First-principles data

Crystal, System, Theory, Remark, "log10 of the equilibrium site occupancy (fraction of sites) by the intact molecule at 250 °C, neglecting reactions"
amorphous SiO2 surface with an OH density of 4.1 nm⁻², "(1-ethyl-1,4-cyclohexadiene)(ethylbenzene)ruthenium adsorbed on a full inhibitor layer of trimethoxy(propyl)silane (bound by Si(nPr)(OMe)3 + H* → SiC5H13O2* + CH4O; 2.8 per nm²), at a gas pressure of 10 Pa, in a 1.45 nm² simulation cell", transition-state theory on HSE06-D3(BJ)//r2SCAN+rVV10, not checked against measurements; one patch of a glass that a learned potential made; the slab has a lower form; with estimated vibrations, -9.2
amorphous HfO2 surface with an OH density of 6.7 nm⁻², "(cyclopentadienyl)tris(dimethylamido)hafnium adsorbed on a full inhibitor layer of 1-hexyne (bound by BuCCH + OH* → C6H9* + H2O; 5.0 per nm²), at a gas pressure of 10 Pa, in a 1.19 nm² simulation cell", transition-state theory on ωB97M-V//r2SCAN+rVV10, not checked against measurements; one patch of a glass that a learned potential made; with estimated vibrations, -6.9
clean (100) surface of TiN, "(1,3-cyclohexadiene)(p-cymene)ruthenium adsorbed on a full inhibitor layer of acetic acid (bound by AcOH → C2H3O2* + ½ H2; 5.6 per nm²), less one molecule per cell,, at a gas pressure of 10 Pa, in a 1.78 nm² simulation cell", transition-state theory on r2SCAN+rVV10, not checked against measurements; with estimated vibrations, -5.3
clean (110) facet of W, "tetrakis(dimethylamido)hafnium adsorbed on a full inhibitor layer of phenylphosphonic acid (bound by PhPO3H2 → PC6H6O3* + ½ H2; 2.0 per nm²), less one molecule per cell,, at a gas pressure of 10 Pa, in a 1.48 nm² simulation cell", transition-state theory on rev-vdW-DF2//r2SCAN+rVV10, not checked against measurements; with estimated vibrations, -0.2
clean (0001) facet of Ru, "HfCl4 adsorbed on a full inhibitor layer of p-toluidine (bound by toluidine → C7H8N* + ½ H2; 1.9 per nm²), at a gas pressure of 10 Pa, in a 1.57 nm² simulation cell", transition-state theory on r2SCAN+rVV10, not checked against measurements; with estimated vibrations, -3.2
clean (111) facet of Cu, "bis(ethylcyclopentadienyl)ruthenium adsorbed on a full inhibitor layer of 1,2,4-triazole (bound by triazole → C2H2N3* + ½ H2; 5.4 per nm²), at a gas pressure of 10 Pa, in a 1.48 nm² simulation cell", transition-state theory on rev-vdW-DF2//r2SCAN+rVV10, not checked against measurements; with estimated vibrations, -7.7